Computed values

| Formula | Case | Theory | Remark | Activation energy from the adsorbed reactant [eV] |
|---|---|---|---|---|
| dissociation of adsorbed CH3CH2I into adsorbed CH3CHI and H on CH2CHCH2-precovered Rh(111) (3.0 CH2CHCH2 per nm²) | 1.01 nm² cell | optB88-vdW//rev-vdW-DF2 | the same calculation in rev-vdW-DF2 missed its lab check on clean surfaces' barriers; the barrier may be too high, as the path starts above the reactants' lowest state | 1.06 |